We ran r²SCAN molecular dynamics on the recoil ejection of N from the surface of bare TiN(100) surface (kick along the outward normal to the N atom, which has 5 N-Ti bonds to the surface and is outermost, 0.71 nm² cell at 0 K, one trajectory after a recoil of 9.635 eV) and found that its greatest force pulling the N back is 4.71 eV/Å, its rise of the N at the greatest force is 1.60 Å, its angle of its flight from the normal (as the N comes clear) is 0 degrees, its kinetic energy of its lateral motion (as the N comes clear) is 0.00 eV, its kinetic energy of the slab (as the N comes clear) is 0.81 eV and its largest displacement in the slab (as the N comes clear) is 0.18 Å.